When Y$_{8}$FeIn$_{3}$ (P6$_{3}$mc) is calculated with r2SCAN, the density of electronic states at ε$_{F}$ is 0.32 per eV per atom. We ran r²SCAN+rVV10 on La$_{4}$Sb$_{2}$N$_{2}$Se (C2/m) and found that its density of electronic states at ε$_{F}$ is 0.16 per eV per atom. We ran r2SCAN on V$_{3}$S (P4$_{2}$/nbc) and found that its density of electronic states at ε$_{F}$ is 0.63 per eV per atom. We ran r²SCAN+rVV10 on NiMnSe$_{4}$ (P2/m) and found that its density of electronic states at ε$_{F}$ is 0.31 per eV per atom. We ran r2SCAN on CeFeSi2 (P-1) and found that its density of electronic states at ε$_{F}$ is 0.67 per eV per atom. We ran r2SCAN on Mg$_{2}$Zn$_{5}$Ga$_{4}$ (Immm) and found that its density of electronic states at ε$_{F}$ is 0.27 per eV per atom. We ran r2SCAN on La4Sn2N (I4/mmm) and found that its density of electronic states at ε$_{F}$ is 0.67 per eV per atom. We ran r2SCAN on YMgIrPd (F$\bar{4}$3m) and found that its density of electronic states at ε$_{F}$ is 0.26 per eV per atom. We ran r²SCAN+rVV10 on BiSn$_{2}$S$_{4}$ (R$\bar{3}$m) and found that its density of electronic states at ε$_{F}$ is 0.60 per eV per atom. When Y2AgIn2 (P4/mbm) is calculated with r2SCAN, the density of electronic states at ε$_{F}$ is 0.65 per eV per atom. When PuPd$_{2}$GeSi (I4mm) is calculated with r2SCAN, the density of electronic states at ε$_{F}$ is 0.85 per eV per atom. We ran r2SCAN on Mg$_{14}$ZnSi (P$\bar{6}$m2) and found that its density of electronic states at ε$_{F}$ is 0.38 per eV per atom.